Calculated properties

Calculations on spinel CdCr2O4 (AFM, alternating (001) planes) with r2SCAN yield a net moment of 0.00 μB per atom.